At the DFT (r2SCAN) level, Zr6GeP2 (P-62m) shows a Vzz(Ge) of -6.46 ×10²¹ V/m², a ηQ(Ge) of 0.00, an absolute value of eQV_zz/h at the germanium nucleus of 30.6 MHz, a highest zero-field quadrupole resonance frequency of the Ge nuclei of 5.10 MHz, a Vzz(P) of 1.44 ×10²¹ V/m² and a ηQ(P) of 0.00.
At the DFT (r2SCAN) level, intermetallic Rb2In7Bi (P-4m2, no. 115) shows a Vzz(Rb) of -0.98 ×10²¹ V/m², a ηQ(Rb) of 0.67, an absolute value of eQV_zz/h at the rubidium nucleus of 3.16 MHz, a highest zero-field quadrupole resonance frequency of the Rb nuclei of 1.69 MHz, a Vzz(Bi) of -40.2 ×10²¹ V/m² and a ηQ(Bi) of 0.00.
At the DFT (r2SCAN) level, ZrTiRh6 (P63/mmc) shows a real relative permittivity (n² − k²) at 633 nm of 5.3 and an imaginary part of the relative permittivity at 633 nm of 32.
According to DFT (r2SCAN), ScTa5C6 (C2/m) (remark: metallic, and in good metals electrons carry most of the heat) has a bulk-to-shear modulus ratio of 1.36, a speed of sound (longitudinal) of 7.00 km/s, a transverse acoustic velocity of 4.26 km/s, a Debye velocity of 4.71 km/s, a Debye characteristic temperature of 626 K and a κL,min of 1.7 W/m-K.
According to r²SCAN+rVV10 shifted to the HSE06 gap, C6H10Cl4N2Pt (P21/c, no. 14) has a direct absorption edge (α = 1 μm⁻¹) of 3.61 eV, a theoretical E_onset − Eg of 0.09 eV, a direct absorption edge (α = 10 μm⁻¹) of 4.23 eV, a direct-transition absorption coefficient α(589 nm) of 0.00 per μm and a η_max of an ideal 0.5 μm thick solar cell (direct transitions only) of 0.8 %.
At the r²SCAN+U level, the rubidium barium neptunium oxide Rb2BaNp2O7 (I4/mmm, no. 139) shows a cell volume per atom of 18 Å³/atom.
According to hybrid DFT (HSE06), BaWTeO5F2 (P21/c, no. 14) has a theoretical lowest direct bandgap of 4.55 eV, a bandgap calculated with spin–orbit coupling (SOC) of 4.51 eV and a theoretical lowest direct bandgap including spin-orbit interaction of 4.51 eV.
At the r²SCAN+U level, CdInPuCl6 (P-31c) shows a closest Cd–Cl contact distance of 2.65 Å, a closest Pu–Cl contact distance of 2.74 Å and a closest In–Cl contact distance of 3.19 Å.
At the r²SCAN+rVV10 shifted to the HSE06 gap level, CaNdInBr6 (P-31c) (remark: 4f levels left out) shows a direct absorption edge (α = 1 μm⁻¹) of 3.87 eV, a theoretical E_onset − Eg of 0.26 eV, a direct absorption edge (α = 10 μm⁻¹) of 4.04 eV, a direct-transition absorption coefficient α(589 nm) of 0.00 per μm and a η_max of an ideal 0.5 μm thick solar cell (direct transitions only) of 0.1 %.
According to DFT (r2SCAN), the tantalum cobalt arsenide Ta4Co5As5 (I-4, no. 82) has an electron density-of-states effective mass of 6.0 mₑ, a 300 K effective density of conduction-band states NC of 3.7e+20 per cm³, a CB1–CB2 separation of 0.01 eV, a hole effective mass of 6.0 mₑ, a density of states effective mass of holes of 11 mₑ and an effective density of states in the valence band at 300 K of 9.6e+20 per cm³.
According to DFT (r2SCAN), LuGaO3 (P63/mmc) has a mh (∥ ab) of 1.6 mₑ and a hole effective mass along the c axis of 1.1 mₑ.
At the hybrid DFT (HSE06) level, Sr2FeSbO6 (Fm-3m, no. 225) shows a theoretical lowest direct bandgap of 3.46 eV and a bandgap calculated with spin–orbit coupling (SOC) of 3.45 eV.
According to hybrid DFT (HSE06), RbTlSiTe2S (C2/m, no. 12) has a theoretical lowest direct bandgap of 2.32 eV, a bandgap calculated with spin–orbit coupling (SOC) of 2.10 eV and a theoretical lowest direct bandgap including spin-orbit interaction of 2.16 eV.
At the r²SCAN+rVV10 level, the thallium lead uranium selenide Tl3Pb2USe6 (C2/m, no. 12) shows a closest U–Se contact distance of 2.76 Å, a closest Pb–Se contact distance of 3.05 Å and a closest Tl–Se contact distance of 3.21 Å.
According to DFT (r2SCAN), BiRe2O6 (C2/c) has a mean atoms-in-molecules (AIM) basin volume for Bi of 19.0 Å3, a mean atoms-in-molecules (AIM) basin volume for Re of 10.2 Å3 and a mean atoms-in-molecules (AIM) basin volume for O of 11.7 Å3.
At the r²SCAN+U+rVV10 level, the gallium titanium iodide Ga2TiI8 (C2/m, no. 12) shows a magnetic moment per atom of 0.0 μ_B/atom.
According to r²SCAN+rVV10, BaLa3Se4 (Cmmm) has a formation energy from the elements of -2.3 eV atom⁻¹.
According to r²SCAN+U+rVV10, the rubidium strontium titanium bromide RbSrTiBr6 (Cc, no. 9) has an absolute value of eQV_zz/h at the strontium nucleus of 18.9 MHz, a highest zero-field quadrupole resonance frequency of the Sr nuclei of 3.13 MHz, a Vzz(Ti) of 8.65 ×10²¹ V/m², a ηQ(Ti) of 0.10, an absolute value of eQV_zz/h at the titanium nucleus of 51.7 MHz and a highest zero-field quadrupole resonance frequency of the Ti nuclei of 11.1 MHz.
At the DFT (r2SCAN) level, intermetallic BaPd4Ga8 (I4/mmm, no. 139) shows a free-carrier plasma frequency of 4.22 eV, an rms band velocity at the Fermi level of 6.14 ×10⁵ m/s, a ρλ of 18.9 ×10⁻¹⁶ Ω m², a lowest plasma frequency ωp of 3.25 eV, a largest intraband plasma frequency of 4.63 eV and a ρλ along the most favorable axis of 16.0 ×10⁻¹⁶ Ω m².
According to DFT (r2SCAN), intermetallic CaLaPtAu (Amm2, no. 38) has a (ρλ)_max (worst transport axis) of 23.3 ×10⁻¹⁶ Ω m².
According to r²SCAN+rVV10, AgInSe2 (R3m) has an interband ε2 at 0.5 eV of 4.7, an interband ε2 at 0.75 eV of 3.1, an interband ε2 at 1 eV of 2.1, an interband ε2 at 1.25 eV of 2.0, an interband ε2 at 1.5 eV of 2.2 and an interband ε2 at 2 eV of 4.0.
At the DFT (r2SCAN) level, intermetallic Ba2IrAgZn6 (Fm-3m, no. 225) shows a 5p-projected electron count per Ba site in the occupied bands of 6.0, an EF-referenced center of mass of the occupied Ba 5p partial DOS of -14.44 eV, a 5d-projected electron count per Ir site in the occupied bands of 8.7, an EF-referenced center of mass of the occupied Ir 5d partial DOS of -2.96 eV, a 4d-projected electron count per Ag site in the occupied bands of 9.8 and an EF-referenced center of mass of the occupied Ag 4d partial DOS of -5.70 eV.
According to hybrid DFT (HSE06), Li4MnFe3(BO3)4 (P1, no. 1) has a theoretical energy band gap of 3.6 eV.
At the r²SCAN+rVV10 level, C32H36FeN4 (P-1, no. 2) shows an E_above_hull of 121 meV atom⁻¹, a cohesive energy of 4.93 eV atom⁻¹ and a ρ of 1.46 g/cm^3.
According to r²SCAN+U shifted to the HSE06 gap, Mn2TiV3(PO4)6 (P1, no. 1) has a theoretical E_onset − Eg of 0.01 eV, a direct absorption edge (α = 10 μm⁻¹) of 3.41 eV, a direct-transition absorption coefficient α(589 nm) of 1.5 per μm and a η_max of an ideal 0.5 μm thick solar cell (direct transitions only) of 15.5 %.
At the DFT (r2SCAN) level, the zinc chromium tin sulfide ZnCrSnS4 (Imma, no. 74) shows a closest Zn–S contact distance of 2.36 Å, a closest Cr–S contact distance of 2.41 Å and a closest Sn–S contact distance of 2.62 Å.
At the r²SCAN+rVV10 level, SrLa5P6 (C2/m) shows a modulus of rigidity of 35.3 GPa, a Young's modulus of 90.9 GPa, a Poisson's ratio σ of 0.29, a ρ of 4.80 g/cm^3, a bulk modulus (K) of 71.2 GPa and a universal anisotropic index of 0.82.
At the r²SCAN+U level, K2Fe(CO3)2 (C2/m) shows an average K Bader charge of 0.87 e, an average Fe Bader charge of 1.58 e, an average C Bader charge of 2.35 e and an average O Bader charge of -1.33 e.
At the DFT (r2SCAN) level, intermetallic Ni7Rh (Fm-3m, no. 225) shows an optical absorption per unit volume of a small spherical particle in water between 400 and 700 nm of 11 μm²/μm³ and an optical absorption per unit volume of a small spherical particle in water between 700 and 1350 nm of 3.3 μm²/μm³.
At the DFT (r2SCAN) level, the copper protactinium sulfide CuPaS3 (Cmcm, no. 63) shows a centre of gravity of the occupied S 3p states with respect to the top of the valence band of -3.65 eV.
At the r²SCAN+rVV10 shifted to the HSE06 gap level, suredaite (PbSnS3) shows a n (E ∥ a, λ = 589 nm) of 3.33, a refractive index nb at 589 nm of 3.30 and a nc(589 nm) of 3.31.
According to DFT (r2SCAN), Mg4AgGa3 (Pmma) has a Fermi-level DOS projected onto Ag 4d orbitals (per eV per Ag atom) of 0.038, a Fermi-level DOS projected onto Ga 4s orbitals (per eV per Ga atom) of 0.092 and a Fermi-level DOS projected onto Ga 4p orbitals (per eV per Ga atom) of 0.43.